First-principles data

1. low-density amorphous InGaZnO4 (5.24 g/cm³), O atom (bonded to 2 In and 1 Ga at 1.83 to 2.13 Å) (the lower in coupling of 2 such), defect-free, quenched sample 1: HSE06 on r2SCAN geometries (remark: such values missed their lab check; a learned potential made the glass) ¹⁷O quadrupolar coupling constant C_Q 4.48 MHz
2. amorphous indium-zinc oxide (1:5 In:Zn), O atom (bonded to 1 In and 3 Zn; 3.42 Å from the defect) at an O vacancy (charge +2; the missing O was bonded to 3 In; nearest metals In at 2.1 Å, In at 2.3 Å, In at 2.9 Å, Zn at 2.9 Å and Zn at 3.1 Å): LAK on r2SCAN geometries (remark: such values missed their lab check; a learned potential made the glass; includes a lasting rearrangement of the glass) ¹⁷O quadrupolar coupling constant C_Q -2.88 MHz
3. non-crystalline In–Ga–Zn oxide with [In]:[Ga]:[Zn] = 1:1:4, O atom (bonded to 3 In and 1 Zn at 2.05 to 2.16 Å), defect-free, quenched sample 4: HSE06 on r2SCAN geometries (remark: such values missed their lab check; a learned potential made the glass) ¹⁷O quadrupolar coupling constant C_Q 2.52 MHz
4. non-crystalline In–Ga–Zn oxide with [In]:[Ga]:[Zn] = 3:2:1, O atom (of a hydroxyl; neighbours In at 2.04 Å (which has 5 O), In at 2.16 Å (6 O); H at 0.984 Å; 0.98 Å from the defect) at interstitial H (charge -1; as a hydroxyl; nearest metals In at 2.6 Å, In at 2.7 Å, In at 2.9 Å, In at 2.9 Å and Ga at 3.2 Å): LAK on r2SCAN geometries (remark: such values missed their lab check; a learned potential made the glass; it may ionize in a larger cell; metals trap two of the electrons, and in HSE06 such forms are almost never as stable as charge +1; the sign means little, as η is near 1) ¹⁷O quadrupolar coupling constant C_Q 5.76 MHz, ηQ 0.94
5. amorphous indium-zinc oxide (1:3 In:Zn), O atom (bonded to 4 Zn; 3.45 Å from the defect) at an O vacancy holding one H (charge -1; as H on metal; the missing O was bonded to 1 In and 3 Zn; nearest metals Zn at 1.9 Å, Zn at 2.0 Å, Zn at 2.1 Å, In at 2.1 Å and Zn at 3.0 Å): r²SCAN (remark: such values missed their lab check; a learned potential made the glass; it may ionize in a larger cell; metals trap two of the electrons, and in HSE06 such forms are almost never as stable as charge +1) ¹⁷O quadrupolar coupling constant C_Q 2.36 MHz, ηQ 0.47
6. non-crystalline In–Ga–Zn oxide with [In]:[Ga]:[Zn] = 1:4:1, O atom (bonded to 4 Ga; 3.23 Å from the defect) at an O vacancy (charge 0; the missing O was bonded to 3 Ga; nearest metals Ga at 1.5 Å, Ga at 1.7 Å, Ga at 2.3 Å, Ga at 3.1 Å and Zn at 3.1 Å): r²SCAN (remark: such values missed their lab check; a learned potential made the glass) ¹⁷O quadrupolar coupling constant C_Q -3.11 MHz, ηQ 0.21
7. non-crystalline In–Ga–Zn oxide with [In]:[Ga]:[Zn] = 4:2:3, O atom (bonded to 3 In and 1 Zn; 3.70 Å from the defect) at an O vacancy holding one H (charge -1; as H on metal; the missing O was bonded to 1 In, 1 Ga and 1 Zn; nearest metals Zn at 1.8 Å, In at 1.8 Å, In at 2.8 Å, In at 2.9 Å and Ga at 3.1 Å): LAK on r2SCAN geometries (remark: such values missed their lab check; a learned potential made the glass; metals trap two of the electrons, and in HSE06 such forms are almost never as stable as charge +1) ¹⁷O quadrupolar coupling constant C_Q 2.06 MHz
8. non-crystalline In–Ga–Zn oxide with [In]:[Ga]:[Zn] = 5:1:6, O atom (bonded to 2 In and 1 Zn; 3.90 Å from the defect) at interstitial H (charge +1; as a hydroxyl; nearest metals Zn at 2.4 Å, Zn at 2.4 Å, In at 2.5 Å, Zn at 2.8 Å and In at 2.9 Å): r²SCAN (remark: such values missed their lab check; a learned potential made the glass) ¹⁷O quadrupolar coupling constant C_Q 4.34 MHz, ηQ 0.19
9. non-crystalline In–Ga–Zn oxide with [In]:[Ga]:[Zn] = 2:1:1, O atom (bonded to 1 In, 1 Ga and 1 Zn; 2.74 Å from the defect) at an O vacancy holding one H (charge +1; as H on metal; the missing O was bonded to 1 In and 2 Ga; nearest metals In at 1.9 Å, Ga at 2.4 Å, Ga at 2.7 Å, Zn at 3.2 Å and Zn at 3.3 Å): LAK on r2SCAN geometries (remark: such values missed their lab check; a learned potential made the glass) ¹⁷O quadrupolar coupling constant C_Q 5.09 MHz
10. amorphous In-Ga-Zn oxide (In:Ga:Zn = 5:1:3), O atom (bonded to 3 In and 1 Zn; 3.41 Å from the defect) at an O vacancy (charge 0; the missing O was bonded to 4 In; nearest metals In at 1.7 Å, In at 1.9 Å, In at 2.1 Å, In at 2.6 Å and Zn at 3.2 Å): HSE06 on r2SCAN geometries (remark: such values missed their lab check; a learned potential made the glass; it may ionize in a larger cell) ¹⁷O quadrupolar coupling constant C_Q -2.19 MHz
11. non-crystalline In–Ga–Zn oxide with [In]:[Ga]:[Zn] = 4:1:1, O atom (of a hydroxyl; neighbours In at 2.18 Å (which has 6 O), In at 2.18 Å (6 O), In at 2.27 Å (6 O); H at 0.980 Å; 0.98 Å from the defect) at interstitial H (charge -1; as a hydroxyl; nearest metals Zn at 2.3 Å, In at 2.5 Å, In at 2.6 Å, In at 2.6 Å and In at 2.8 Å): LAK on r2SCAN geometries (remark: such values missed their lab check; a learned potential made the glass; it may ionize in a larger cell; metals trap two of the electrons, and in HSE06 such forms are almost never as stable as charge +1) ¹⁷O quadrupolar coupling constant C_Q -6.67 MHz, ηQ 0.29
12. non-crystalline In–Ga–Zn oxide with [In]:[Ga]:[Zn] = 1:3:2, O atom (bonded to 2 Ga and 1 Zn at 1.83 to 2.00 Å), defect-free, quenched sample 2: HSE06 on r2SCAN geometries (remark: such values missed their lab check; a learned potential made the glass) ¹⁷O quadrupolar coupling constant C_Q 5.53 MHz
13. amorphous In-Ga-Zn oxide (In:Ga:Zn = 1:3:6), O atom (bonded to 1 In and 3 Zn; 3.12 Å from the defect) at an O vacancy holding one H (charge -1; as H on metal; the missing O was bonded to 1 Ga and 3 Zn; nearest metals Zn at 1.4 Å, Zn at 1.4 Å, Zn at 1.6 Å, Zn at 3.4 Å and Zn at 3.4 Å): HSE06 on r2SCAN geometries (remark: such values missed their lab check; a learned potential made the glass; metals trap two of the electrons, and in HSE06 such forms are almost never as stable as charge +1) ¹⁷O quadrupolar coupling constant C_Q 2.37 MHz
14. non-crystalline In–Ga–Zn oxide with [In]:[Ga]:[Zn] = 3:1:2, O atom (bonded to 3 In and 1 Ga; 3.34 Å from the defect) at an O vacancy holding two H (charge +2; as one H on metal and a hydroxyl; the missing O was bonded to 2 In, 1 Ga and 1 Zn; nearest metals In at 2.0 Å, In at 2.2 Å, Ga at 2.2 Å, Zn at 2.9 Å and Ga at 3.4 Å): LAK on r2SCAN geometries (remark: such values missed their lab check; a learned potential made the glass; the sign means little, as η is near 1) ¹⁷O quadrupolar coupling constant C_Q 3.25 MHz
15. amorphous indium-gallium oxide (1:1 In:Ga), O atom (bonded to 2 In and 1 Ga; to 3 In and 1 Ga without the defect; 2.29 Å from the defect) at an O vacancy holding one H (charge +1; as H on metal; the missing O was bonded to 3 In; nearest metals In at 2.0 Å, In at 2.2 Å, In at 2.5 Å, Ga at 3.4 Å and In at 3.4 Å): r²SCAN (remark: such values missed their lab check; a learned potential made the glass) ¹⁷O quadrupolar coupling constant C_Q 4.08 MHz, ηQ 0.37
16. non-crystalline In–Ga–Zn oxide with [In]:[Ga]:[Zn] = 2:1:2, O atom (bonded to 1 In and 3 Zn at 1.99 to 2.20 Å), defect-free, quenched sample 1: r2SCAN with semicore states (remark: such values missed their lab check; a learned potential made the glass) ¹⁷O quadrupolar coupling constant C_Q -1.45 MHz
17. amorphous-phase Ga2O3, O atom (bonded to 3 Ga; 2.65 Å from the defect) at an O vacancy holding one H (charge -1; as H on metal; the missing O was bonded to 3 Ga; nearest metals Ga at 1.3 Å, Ga at 1.8 Å, Ga at 2.5 Å, Ga at 3.0 Å and Ga at 3.1 Å): r²SCAN (remark: such values missed their lab check; a learned potential made the glass; metals trap two of the electrons, and in HSE06 such forms are almost never as stable as charge +1) ¹⁷O quadrupolar coupling constant C_Q 4.99 MHz, ηQ 0.14
18. non-crystalline In–Ga–Zn oxide with [In]:[Ga]:[Zn] = 2:1:3, O atom (bonded to 2 In and 2 Zn; 2.43 Å from the defect) at an O vacancy holding one H (charge -1; as H on metal; the missing O was bonded to 2 In and 2 Zn; nearest metals Zn at 1.9 Å, In at 1.9 Å, Zn at 2.3 Å, In at 2.6 Å and Zn at 3.7 Å): LAK on r2SCAN geometries (remark: such values missed their lab check; a learned potential made the glass; it may ionize in a larger cell; metals trap two of the electrons, and in HSE06 such forms are almost never as stable as charge +1) ¹⁷O quadrupolar coupling constant C_Q -1.45 MHz
19. amorphous gallium-zinc oxide (1:5 Ga:Zn), O atom (bonded to 4 Zn; 3.04 Å from the defect) at an O vacancy holding one H (charge +1; as H on metal; the missing O was bonded to 1 Ga and 3 Zn; nearest metals Zn at 1.5 Å, Zn at 2.1 Å, Zn at 2.1 Å, Ga at 2.4 Å and Zn at 3.4 Å): r²SCAN (remark: such values missed their lab check; a learned potential made the glass) ¹⁷O quadrupolar coupling constant C_Q -3.59 MHz, ηQ 0.53
20. non-crystalline In–Ga–Zn oxide with [In]:[Ga]:[Zn] = 10:1:1, O atom (bonded to 3 In at 2.10 to 2.15 Å) (the lower in coupling of 2 such), defect-free, quenched sample 2: LAK on r2SCAN geometries (remark: such values missed their lab check; a learned potential made the glass) ¹⁷O quadrupolar coupling constant C_Q 1.94 MHz
21. amorphous Ga-Zn oxide (Ga:Zn = 2:1), O atom (bonded to 3 Ga; 3.91 Å from the defect) at an O vacancy holding two H (charge 0; as two H on metals; the missing O was bonded to 3 Ga; nearest metals Ga at 1.6 Å, Ga at 2.2 Å, Ga at 3.1 Å, Zn at 3.2 Å and Ga at 3.3 Å): HSE06 on r2SCAN geometries (remark: such values missed their lab check; a learned potential made the glass) ¹⁷O quadrupolar coupling constant C_Q 6.10 MHz
22. amorphous indium-gallium oxide (3:1 In:Ga), O atom (bonded to 3 In and 1 Ga; 3.50 Å from the defect) at an O vacancy (charge +2; the missing O was bonded to 3 In; nearest metals In at 2.3 Å, In at 2.4 Å, In at 2.5 Å, In at 2.8 Å and Ga at 3.7 Å): LAK on r2SCAN geometries (remark: such values missed their lab check; a learned potential made the glass) ¹⁷O quadrupolar coupling constant C_Q 0.74 MHz
23. amorphous Ga-Zn oxide (Ga:Zn = 5:1), O atom (bonded to 3 Ga; 2.86 Å from the defect) at interstitial H (charge -1; as a hydroxyl; nearest metals Ga at 2.3 Å, Zn at 2.8 Å, Ga at 3.0 Å, Ga at 3.1 Å and Ga at 3.1 Å): r²SCAN (remark: such values missed their lab check; a learned potential made the glass; metals trap two of the electrons, and in HSE06 such forms are almost never as stable as charge +1) ¹⁷O quadrupolar coupling constant C_Q -5.19 MHz, ηQ 0.73